compound	case	method	remark	log10(A/s⁻¹) at 25 °C (ZPE term included in A)	common logarithm of the rate constant in s⁻¹ at T = 400 °C, given a molecule neighboring the bond	log₁₀ of the pseudo-first-order rate constant per bond in s⁻¹, in equilibrium with gas at 1 bar and 400 °C	log10(A/s⁻¹) at 400 °C (ZPE term included in A)	common logarithm of the rate constant in s⁻¹ at T = 900 °C, given a molecule neighboring the bond	log₁₀ of the pseudo-first-order rate constant per bond in s⁻¹, in equilibrium with gas at 1 bar and 900 °C
low-k organosilicate glass (SiCOH) with a 2:3 CH3:Si ratio (Si27C18O45H54 supercell)	reaction Si-O + HF → Si-F + H-O of one molecule with one Si-O bond, scission of a representative 1.63 Å bond, with 3 O and 1 C around the attacked silicon and 2 Si subtending 148° at the leaving oxygen	transition-state theory on r2SCAN+rVV10	not checked against measurements; the glass is a bond-switching model; the highest of 2 saddles; no tunnelling or back reaction	13.4	8.0	-1.4	12.9	9.9	1.5